With HSE06+D3(BJ), we obtain for an O vacancy near the interface of amorphous Al2O3 on SnO(001) (7.6 Å into the SnO from interface 2, at a site bonded to 4 Sn) (remark: one site in one model; one charge is only metastable; not converged with the cell's size; this method missed its lab check) a trap energy ET − Ev in SnO band-edge reference, vertical transition +2 → +1 of 0.31 eV, a Franck-Condon shift in the final state of the +2 → +1 charge transition of 0.57 eV, a trap energy ET − Ev in SnO band-edge reference, vertical transition +1 → +2 of -0.69 eV, a Franck-Condon shift in the final state of the +1 → +2 charge transition of 0.44 eV and a ΔQ = (Σ mi ΔR_i²)^½ between charge states +2 and +1 of 5.9 amu^½ Å.